{"formula": "Cd₂SSe", "sg": "Cm", "xc": "GGA-PBE", "relative energy taking the Cm atomic ordering with 44% unlike-species pairs as zero [meV/atom]": 1.245}